According to r²SCAN on HSE06 geometries, Ag on Zn's site next to Li on Zn's site in wurtzite ZnO [P63mc] (charge -1, spin 1/2, about Cs symmetry, nucleus: Zn with 4 O at 1.94 to 1.99 Å, 3.0 Å from the atom with the most spin, mean of 2 alike) (remark: the isotropic part lacks core polarization) has an isotropic ⁶⁷Zn hyperfine coupling a of -4.91 MHz and an axial ⁶⁷Zn hyperfine coupling b (A∥ = a + 2b) of -0.85 MHz.